compound & space group & case & functional & remark & result \\
\hline
CuRbO & I4/mmm, No. 139 & - & RPBE & doubtful & hole mass (harmonic mean over directions) 5.001 m_e \\
ilmenite-type zinc metagermanate & - & - & PBE & - & hole mass (harmonic mean over directions) 2.598 m_e \\
Ga3Al3As2Sb4 & Cm & -2.4% biaxial strain in the (100) plane, other dimensions held & PBEsol & - & hole mass (harmonic mean over directions) 0.178 m_e; energy relative to the unstrained cell 15.18 meV/atom; mean in-plane stress, positive in tension -3.851 GPa \\
ordered WSe$_{1.5}$Te$_{0.5}$ & P3m1, No. 156 & +2% biaxial strain parallel to (0001) & optB88-vdW & - & hole mass (harmonic mean over directions) 0.771 m_e \\